Q: What does r²SCAN+rVV10 with HSE06 band edges give for Ta (110) on an AlF$_{3}$ (01$\bar{1}$2) substrate?
A: The electron barrier is 3.05 eV.